Simulation summary

In4GaP2Sb3 in R3m, +1.6% biaxial strain in the (0001) plane by PBE0-1/3 -> calculated energy band gap 1.02 eV
Cs2SeF4Cl2 in I4/m by SG4 -> calculated energy band gap 3.01 eV